Compound & Symmetry & System & Functional & Remark & γ$_{surf}$ [J m-2] \\
\hline
GdNbO$_4$ (001) surface & I4$_1$/a, no. 88 & 8.3 Å slab & N12 & doubtful: it includes the strain energy of another functional's geometry & 0.7 \\